formula; case; functional; max. Hirshfeld spin population per Me ligand; Hirshfeld spin population on the dimethylamine ligand
gaseous ZnMe2(NHMe2)⁺; doublet, cation of: (dimethylamine)dimethylzinc; ωB97X-D3(BJ); 0.69; 0.01